CuScGe in P-62m, #189 by DFT-r2SCAN → mean phonon frequency (Sc) 214 cm-1, mean phonon frequency (Cu) 140 cm-1, mean phonon frequency (Ge) 180 cm-1
spinel Cu2GeO4 in I41/amd by DFT-r2SCAN → mean phonon frequency (Cu) 214 cm-1, mean phonon frequency (Ge) 288 cm-1, mean phonon frequency (O) 464 cm-1
lithium zinc thiophosphate in I-4, #82 by DFT-r2SCAN → mean phonon frequency (Li) 322 cm-1, mean phonon frequency (Zn) 142 cm-1, mean phonon frequency (P) 411 cm-1, mean phonon frequency (S) 253 cm-1
Cs2H6TeO6Cl2 in P2_1/c, #14 by DFT-r2SCAN → mean phonon frequency (Cs) 55 cm-1, mean phonon frequency (H) 1618 cm-1, mean phonon frequency (Te) 232 cm-1, mean phonon frequency (Cl) 124 cm-1, mean phonon frequency (O) 431 cm-1
SrBaAs2 in P-62m, #189 by r²SCAN+rVV10 → mean phonon frequency (Ba) 98 cm-1, mean phonon frequency (Sr) 101 cm-1, mean phonon frequency (As) 127 cm-1
InVF4 in C2/c by r²SCAN+U → mean phonon frequency (In) 64 cm-1, mean phonon frequency (V) 317 cm-1, mean phonon frequency (F) 274 cm-1
ZnCuAgGeTe4 in I-4, #82 by r²SCAN+rVV10 → mean phonon frequency (Ag) 89 cm-1, mean phonon frequency (Cu) 133 cm-1, mean phonon frequency (Zn) 128 cm-1, mean phonon frequency (Ge) 171 cm-1, mean phonon frequency (Te) 114 cm-1
Hf2Gd2O5S2 in I4/mmm, #139 by DFT-r2SCAN → mean phonon frequency (Gd) 118 cm-1, mean phonon frequency (Hf) 175 cm-1, mean phonon frequency (O) 421 cm-1, mean phonon frequency (S) 237 cm-1
CaBi2O4 in C2/m by DFT-r2SCAN → mean phonon frequency (Ca) 222 cm-1, mean phonon frequency (Bi) 104 cm-1, mean phonon frequency (O) 362 cm-1
AlYGeO5 in Pbam, #55 by DFT-r2SCAN → mean phonon frequency (Y) 194 cm-1, mean phonon frequency (Al) 436 cm-1, mean phonon frequency (Ge) 301 cm-1, mean phonon frequency (O) 495 cm-1
YSeO3F in P2_1/m, #11 by DFT-r2SCAN → mean phonon frequency (Y) 195 cm-1, mean phonon frequency (Se) 253 cm-1, mean phonon frequency (O) 425 cm-1, mean phonon frequency (F) 234 cm-1
Na3CoO3 in P-1 by r²SCAN+U → mean phonon frequency (Na) 203 cm-1, mean phonon frequency (Co) 258 cm-1, mean phonon frequency (O) 376 cm-1
Fe2Se3 in C2/m by DFT-r2SCAN → mean phonon frequency 135 cm-1, Debye temperature of the mean phonon frequency 259 K, widest phonon gap 0 cm-1, zero point energy 25.1 meV/atom, isochoric specific heat at 298 K 0.344 J/(g K)
Rb2S in Pnma by r²SCAN+rVV10 → mean phonon frequency (Rb) 73 cm-1, mean phonon frequency (S) 151 cm-1
BaCO3 in R3m by DFT-r2SCAN → mean phonon frequency (Ba) 101 cm-1, mean phonon frequency (C) 996 cm-1, mean phonon frequency (O) 473 cm-1
AgLa3SiS7 in P6_3, #173 by DFT-r2SCAN → mean phonon frequency (Ag) 108 cm-1, mean phonon frequency (La) 106 cm-1, mean phonon frequency (Si) 391 cm-1, mean phonon frequency (S) 235 cm-1
BaCuTe2O7 in Ama2 by DFT-r2SCAN → mean phonon frequency (Ba) 97 cm-1, mean phonon frequency (Cu) 210 cm-1, mean phonon frequency (Te) 216 cm-1, mean phonon frequency (O) 434 cm-1
hafnium(IV) selenite in P2_1/c, #14 by DFT-r2SCAN → mean phonon frequency (Hf) 152 cm-1, mean phonon frequency (Se) 262 cm-1, mean phonon frequency (O) 429 cm-1
Ga2MgTe4 in R-3m, #166 by r²SCAN+rVV10 → mean phonon frequency (Mg) 217 cm-1, mean phonon frequency (Ga) 155 cm-1, mean phonon frequency (Te) 100 cm-1
dibarium magnesium disilicate in C2/c, #15 by DFT-r2SCAN → mean phonon frequency (Ba) 101 cm-1, mean phonon frequency (Mg) 361 cm-1, mean phonon frequency (Si) 586 cm-1, mean phonon frequency (O) 467 cm-1
In8IrYb2 in P4/mmm, #123 by DFT-r2SCAN → mean phonon frequency (Yb) 89 cm-1, mean phonon frequency (Ir) 108 cm-1, mean phonon frequency (In) 102 cm-1
CrBiSbO6 in P4_2nm, #102 by r²SCAN+U → mean phonon frequency 350 cm-1, Debye temperature of the mean phonon frequency 671 K, widest phonon gap 16 cm-1, zero point energy 65.1 meV/atom, isochoric specific heat at 298 K 0.362 J/(g K)
molybdenum(V) fluoride in Pbcm, #57 by r²SCAN+U+rVV10 → mean phonon frequency (Mo) 270 cm-1, mean phonon frequency (F) 315 cm-1
RhAuF6 in R-3, #148 by DFT-r2SCAN → mean phonon frequency (Au) 122 cm-1, mean phonon frequency (Rh) 262 cm-1, mean phonon frequency (F) 303 cm-1